Calculations on the transition state of the gas-phase protolysis Ni(CH2CHCH2)Cp + HI → NiCpI + CH3CHCH2 (singlet path) with ωB97X-D3(BJ) yield a r(H–C) for the bond being formed of 1.40 Å and a MBO(H···C) for the bond being formed of 0.39. Calculations on the transition state of the gas-phase reaction Hf(CH3)2Cp2 + SiH3NHSiH3 → Hf(N(SiH3)2)(CH3)2Cp + CpH (singlet path; second reactant: a molecular model of an imide bridge; surface modeled: silicon nitride) with ωB97X-D3(BJ) yield a r(H–C) for the bond being formed of 1.34 Å and a MBO(H···C) for the bond being formed of 0.56. Calculations on the product complex of the gas-phase protolysis RuCp2 + N2H4 → Ru(NH2NH)Cp + CpH (singlet) with ωB97X-D3(BJ) yield a H-C bond distance (bond that forms during the reaction) of 1.10 Å and a Mayer bond order (MBO) of the H–C bond created during the reaction of 0.91. With ωB97X-D3(BJ), we obtain for the transition state of the gas-phase protolysis MoH2Cp2 + HCl → MoH2CpCl + CpH (S = 0 pathway) a r(H–C) for the bond being formed of 1.13 Å and a MBO(H···C) for the bond being formed of 0.83. With ωB97X-D3(BJ), we obtain for the product complex of the gas-phase protolysis WH2Cp2 + N2H4 → WH2(NH2NH)Cp + CpH (spin singlet) a H-C bond distance (bond that forms during the reaction) of 1.11 Å and a Mayer bond order (MBO) of the H–C bond created during the reaction of 0.93. Calculations on the product complex of the gas-phase protolysis Ir(EtCp)(chd) + N2H4 → Ir(NH2NH)(chd) + EtCpH (singlet; EtCpH: 1-ethylcyclopentadiene, chd: 1,3-cyclohexadiene) with ωB97X-D3(BJ) yield a H-C bond distance (bond that forms during the reaction) of 1.10 Å and a Mayer bond order (MBO) of the H–C bond created during the reaction of 0.90. With ωB97X-D3(BJ), we obtain for the product complex of the gas-phase protolysis Pt(CH2CHCH2)2 + N2H4 → Pt(CH2CHCH2)(NH2NH) + CH3CHCH2 (singlet) a H-C bond distance (bond that forms during the reaction) of 1.10 Å and a Mayer bond order (MBO) of the H–C bond created during the reaction of 0.96. Calculations on the transition state of the gas-phase reaction Hf(CH3)2Cp2 + SiF(OH)(OSiH3)2 → Hf(OSiF(OSiH3)2)(CH3)2Cp + CpH (singlet path; second reactant: a molecular model of a silanol beside a fluoride; surface modeled: silica) with ωB97X-D3(BJ) yield a r(H–C) for the bond being formed of 1.40 Å and a MBO(H···C) for the bond being formed of 0.49. With ωB97X-D3(BJ), we obtain for the transition state of the gas-phase protolysis Al(CH3CH(CH3)O)(CH3)2 + HCl → Al(CH3CH(CH3)O)(CH3)Cl + CH4 (S = 0 pathway) a r(H–C) for the bond being formed of 1.66 Å and a MBO(H···C) for the bond being formed of 0.20. With ωB97X-D3(BJ), we obtain for the reactant complex of the gas-phase protolysis Rh(C2H4)2Cp + HCOOH → Rh(C2H4)2(HCOO) + CpH (spin singlet) a H-C bond distance (bond that forms during the reaction) of 2.68 Å and a Mayer bond order (MBO) of the H–C bond created during the reaction of 0.00. Calculations on the transition state of the gas-phase protolysis Ru(C2H5)Cp(CO)2 + CH3CH(CH3)OH → Ru(CH3CH(CH3)O)Cp(CO)2 + C2H6 (singlet path) with ωB97X-D3(BJ) yield a r(H–C) for the bond being formed of 1.29 Å and a MBO(H···C) for the bond being formed of 0.52. With ωB97X-D3(BJ), we obtain for the transition state for the gas-phase addition reaction MoO2Cl2 + HCHO → Mo(HCOO)(OH)Cl2 (S = 0 pathway, step 2 of 2) a r(H–C) of the scissile bond of 1.46 Å, a hydrogen-carbon bond order from Mayer analysis for the bond that the reaction breaks of 0.49, a H-O bond distance (bond that forms during the reaction) of 1.33 Å, a Mayer bond order (MBO) of the H–O bond created during the reaction of 0.43, a C-O bond distance (bond that forms during the reaction) of 1.33 Å and a Mayer bond order (MBO) of the C–O bond created during the reaction of 1.05. With ωB97X-D3(BJ), we obtain for the product complex of the gas-phase reaction HfCp2Cl2 + Si(OH)2(OSiH3)2 → Hf(OSi(OH)(OSiH3)2)CpCl2 + CpH (singlet; second reactant: a molecular model of a geminal silanol; surface modeled: silica) a H-C bond distance (bond that forms during the reaction) of 1.10 Å and a Mayer bond order (MBO) of the H–C bond created during the reaction of 0.91. Calculations on the transition state of the gas-phase reaction Hf(MeCp)2(CH3)2 + Si(NH2)4 → Hf(NHSi(NH2)3)(MeCp)2(CH3) + CH4 (singlet path; second reactant: a molecular model of an amino group; surface modeled: silicon nitride) with ωB97X-D3(BJ) yield a r(H–C) for the bond being formed of 1.42 Å and a MBO(H···C) for the bond being formed of 0.44. Calculations on the transition state of the gas-phase protolysis Rh(C2H4)2Cp + HCl → Rh(C2H4)2Cl + CpH (S = 0 pathway) with ωB97X-D3(BJ) yield a r(H–C) for the bond being formed of 1.23 Å and a MBO(H···C) for the bond being formed of 0.62. With ωB97X-D3(BJ), we obtain for the transition state for the gas-phase protolysis reaction In(CH3)3 + HCOOH → In(HCOO)(CH3)2 + CH4 (S = 0 pathway) a r(H–C) for the bond being formed of 1.47 Å and a MBO(H···C) for the bond being formed of 0.42. With ωB97X-D3(BJ), we obtain for the product complex of the gas-phase reaction Ru(EtCp)(dmpd) + Si(NH2)4 → Ru(NHSi(NH2)3)(EtCp) + Hdmpd (singlet; second reactant: a molecular model of an amino group; surface modeled: silicon nitride; Hdmpd: 2,4-dimethyl-1,3-pentadiene, dmpd: 2,4-dimethylpentadienyl) a H-C bond distance (bond that forms during the reaction) of 1.10 Å and a Mayer bond order (MBO) of the H–C bond created during the reaction of 0.96. With ωB97X-D3(BJ), we obtain for the transition state of the gas-phase reaction Hf(CH3O)(MeCp)2(CH3) + SiH3NHSiH3 → Hf(N(SiH3)2)(CH3O)(MeCp)2 + CH4 (singlet path; second reactant: a molecular model of an imide bridge; surface modeled: silicon nitride) a r(H–C) for the bond being formed of 1.44 Å and a MBO(H···C) for the bond being formed of 0.40. Calculations on the transition state of the gas-phase reaction CoCp(CO)2 + Si(OH)4 → Co(OSi(OH)3)(CO)2 + CpH (triplet path; second reactant: a molecular model of a silanol, in a model with no Si-H; surface modeled: silica) with ωB97X-D3(BJ) yield a r(H–C) for the bond being formed of 1.31 Å and a MBO(H···C) for the bond being formed of 0.57. With ωB97X-D3(BJ), we obtain for the reactant complex of the gas-phase protolysis Ir(CH2CHCH2)(CO)3 + HCOOH → Ir(HCOO)(CO)3 + CH3CHCH2 (singlet) a H-C bond distance (bond that forms during the reaction) of 3.33 Å and a Mayer bond order (MBO) of the H–C bond created during the reaction of 0.00. With ωB97X-D3(BJ), we obtain for the entrance-channel complex of the gas-phase Ga(CH3)3 + CH3OH → Ga(CH3O)(CH3)2 + CH4 protolysis (spin singlet) a H-C bond distance (bond that forms during the reaction) of 3.03 Å and a Mayer bond order (MBO) of the H–C bond created during the reaction of 0.00. With ωB97X-D3(BJ), we obtain for the gas-phase addition WO2Cl2 + CH4 → W(CH3O)(OH)Cl2 a hydrogen–carbon distance across the broken bond in the product of 4.72 Å, a Mayer bond order (MBO) of the cleaved H–C bond in the product of 0.00, a length of the newly formed H–O bond in the product of 0.97 Å, a MBO of the newly formed H–O bond in the product of 0.93, a length of the newly formed C–O bond in the product of 1.42 Å and a MBO of the newly formed C–O bond in the product of 0.86. Calculations on vapor-phase HCHO addition to MoO2F2 producing Mo(HCOO)(OH)F2 with ωB97X-D3(BJ) yield a hydrogen–carbon distance across the broken bond in the product of 3.45 Å, a Mayer bond order (MBO) of the cleaved H–C bond in the product of 0.00, a length of the newly formed H–O bond in the product of 0.97 Å, a MBO of the newly formed H–O bond in the product of 0.95, a length of the newly formed C–O bond in the product of 1.29 Å and a MBO of the newly formed C–O bond in the product of 1.26. With ωB97X-D3(BJ), we obtain for the transition state of the gas-phase reaction HfCp2Cl2 + C6H5OH → Hf(OC6H5)CpCl2 + CpH (singlet path; second reactant: a molecular model of a phenolic hydroxyl; surface modeled: an oxidised carbon mask, or a resist) a r(H–C) for the bond being formed of 1.39 Å and a MBO(H···C) for the bond being formed of 0.47.